{"compound": "WSi", "space_group": "P4/nmm", "method": "Ziman's formula (on r²SCAN's electron-phonon coupling, with PBEsol's spin-orbit correction)", "temperature coefficient of the phonon-limited resistivity at 300 K (r2SCAN, with any spin-orbit correction) [% per K]": 0.392}
{"compound": "Sc3Hf2Sb3", "space_group": "P63/mcm", "method": "Ziman's formula (on r²SCAN's electron-phonon coupling, with PBEsol's spin-orbit correction)", "temperature coefficient of the phonon-limited resistivity at 300 K (r2SCAN, with any spin-orbit correction) [% per K]": 0.360}
{"compound": "NaCl-type ScSb", "method": "Ziman's formula (on r²SCAN's electron-phonon coupling, with PBEsol's spin-orbit correction)", "temperature coefficient of the phonon-limited resistivity at 300 K (r2SCAN, with any spin-orbit correction) [% per K]": 0.373}
{"compound": "Ba2IrZn", "space_group": "R3m", "method": "Ziman's formula (on r²SCAN's electron-phonon coupling, with PBEsol's spin-orbit correction)", "temperature coefficient of the phonon-limited resistivity at 300 K (r2SCAN, with any spin-orbit correction) [% per K]": 0.341}
{"compound": "RhSn", "space_group": "P213", "method": "Ziman's formula (on r²SCAN's electron-phonon coupling, with PBEsol's spin-orbit correction)", "temperature coefficient of the phonon-limited resistivity at 300 K (r2SCAN, with any spin-orbit correction) [% per K]": 0.355}
{"compound": "TaMo7", "space_group": "C2/m, monoclinic", "system": "spin-orbit: if heavy", "method": "Ziman's formula (on r²SCAN's electron-phonon coupling, with PBEsol's spin-orbit correction)", "temperature coefficient of the phonon-limited resistivity at 300 K (r2SCAN, with any spin-orbit correction) [% per K]": 0.382}
{"compound": "ZrTa2B4", "space_group": "Immm, orthorhombic", "method": "Ziman's formula (on r²SCAN's electron-phonon coupling, with PBEsol's spin-orbit correction)", "temperature coefficient of the phonon-limited resistivity at 300 K (r2SCAN, with any spin-orbit correction) [% per K]": 0.469}
{"compound": "Sc3TlO", "space_group": "Pm-3m", "method": "Ziman's formula (on r²SCAN's electron-phonon coupling, with PBEsol's spin-orbit correction)", "temperature coefficient of the phonon-limited resistivity at 300 K (r2SCAN, with any spin-orbit correction) [% per K]": 0.393}
{"compound": "ordered Hf0.25Zr0.75N", "space_group": "Pm-3m, cubic", "system": "spin-orbit: if heavy", "method": "Ziman's formula (on r²SCAN's electron-phonon coupling, with PBEsol's spin-orbit correction)", "temperature coefficient of the phonon-limited resistivity at 300 K (r2SCAN, with any spin-orbit correction) [% per K]": 0.417}
{"compound": "HfCuSi2", "space_group": "P4/nmm, tetragonal", "method": "Ziman's formula (on r²SCAN's electron-phonon coupling, with PBEsol's spin-orbit correction)", "temperature coefficient of the phonon-limited resistivity at 300 K (r2SCAN, with any spin-orbit correction) [% per K]": 0.394}
{"compound": "La3HfPd12", "space_group": "Im-3m, cubic", "system": "spin-orbit: if heavy", "method": "Ziman's formula (on r²SCAN's electron-phonon coupling, with PBEsol's spin-orbit correction)", "temperature coefficient of the phonon-limited resistivity at 300 K (r2SCAN, with any spin-orbit correction) [% per K]": 0.348}
{"compound": "Nb3Sb", "space_group": "Pm-3n", "method": "Ziman's formula (on r²SCAN's electron-phonon coupling, with PBEsol's spin-orbit correction)", "temperature coefficient of the phonon-limited resistivity at 300 K (r2SCAN, with any spin-orbit correction) [% per K]": 0.371}
{"compound": "Hf3N", "space_group": "P6322", "method": "Ziman's formula (on r²SCAN's electron-phonon coupling, with PBEsol's spin-orbit correction)", "temperature coefficient of the phonon-limited resistivity at 300 K (r2SCAN, with any spin-orbit correction) [% per K]": 0.366}
{"compound": "Pt3Cu4Zn", "space_group": "Pmmm, orthorhombic", "system": "spin-orbit: if heavy", "method": "Ziman's formula (on r²SCAN's electron-phonon coupling, with PBEsol's spin-orbit correction)", "temperature coefficient of the phonon-limited resistivity at 300 K (r2SCAN, with any spin-orbit correction) [% per K]": 0.351}
{"compound": "Y2AuTe", "space_group": "Cmcm, orthorhombic", "method": "Ziman's formula (on r²SCAN's electron-phonon coupling, with PBEsol's spin-orbit correction)", "temperature coefficient of the phonon-limited resistivity at 300 K (r2SCAN, with any spin-orbit correction) [% per K]": 0.346}
{"compound": "ordered W0.5Mo0.5Si2", "space_group": "P4/mmm, tetragonal", "method": "Ziman's formula (on r²SCAN's electron-phonon coupling, with PBEsol's spin-orbit correction)", "temperature coefficient of the phonon-limited resistivity at 300 K (r2SCAN, with any spin-orbit correction) [% per K]": 0.421}
{"compound": "CrB-type TaB", "method": "Ziman's formula (on r²SCAN's electron-phonon coupling, with PBEsol's spin-orbit correction)", "temperature coefficient of the phonon-limited resistivity at 300 K (r2SCAN, with any spin-orbit correction) [% per K]": 0.439}
{"compound": "In3Te2Se2", "space_group": "C2/m, monoclinic", "method": "Ziman's formula (on r²SCAN's electron-phonon coupling, with PBEsol's spin-orbit correction)", "temperature coefficient of the phonon-limited resistivity at 300 K (r2SCAN, with any spin-orbit correction) [% per K]": 0.341}
{"compound": "Ta3W", "space_group": "Immm, orthorhombic", "method": "Ziman's formula (on r²SCAN's electron-phonon coupling, with PBEsol's spin-orbit correction)", "temperature coefficient of the phonon-limited resistivity at 300 K (r2SCAN, with any spin-orbit correction) [% per K]": 0.355}
{"compound": "BaZr4Te8", "space_group": "R-3m, rhombohedral", "method": "Ziman's formula (on r²SCAN's electron-phonon coupling, with PBEsol's spin-orbit correction)", "temperature coefficient of the phonon-limited resistivity at 300 K (r2SCAN, with any spin-orbit correction) [% per K]": 0.342}
{"compound": "La3PbN", "space_group": "Pm-3m, cubic", "method": "Ziman's formula (on r²SCAN's electron-phonon coupling, with PBEsol's spin-orbit correction)", "temperature coefficient of the phonon-limited resistivity at 300 K (r2SCAN, with any spin-orbit correction) [% per K]": 0.356}
{"compound": "Y3As2Te", "space_group": "Immm, orthorhombic", "system": "spin-orbit: if heavy", "method": "Ziman's formula (on r²SCAN's electron-phonon coupling, with PBEsol's spin-orbit correction)", "temperature coefficient of the phonon-limited resistivity at 300 K (r2SCAN, with any spin-orbit correction) [% per K]": 0.359}
{"compound": "Y2Ir2Ge", "space_group": "C2/c", "method": "Ziman's formula (on r²SCAN's electron-phonon coupling, with PBEsol's spin-orbit correction)", "temperature coefficient of the phonon-limited resistivity at 300 K (r2SCAN, with any spin-orbit correction) [% per K]": 0.347}
{"compound": "CaPtP", "space_group": "P-6m2, hexagonal", "method": "Ziman's formula (on r²SCAN's electron-phonon coupling, with PBEsol's spin-orbit correction)", "temperature coefficient of the phonon-limited resistivity at 300 K (r2SCAN, with any spin-orbit correction) [% per K]": 0.364}
{"compound": "AgSn2Se3", "space_group": "Immm, orthorhombic", "method": "Ziman's formula (on r²SCAN's electron-phonon coupling, with PBEsol's spin-orbit correction)", "temperature coefficient of the phonon-limited resistivity at 300 K (r2SCAN, with any spin-orbit correction) [% per K]": 0.343}
{"compound": "Ta2BC", "space_group": "Cmcm, orthorhombic", "method": "Ziman's formula (on r²SCAN's electron-phonon coupling, with PBEsol's spin-orbit correction)", "temperature coefficient of the phonon-limited resistivity at 300 K (r2SCAN, with any spin-orbit correction) [% per K]": 0.394}
{"compound": "PtPb2", "space_group": "Fm-3m, cubic", "method": "Ziman's formula (on r²SCAN's electron-phonon coupling, with PBEsol's spin-orbit correction)", "temperature coefficient of the phonon-limited resistivity at 300 K (r2SCAN, with any spin-orbit correction) [% per K]": 0.339}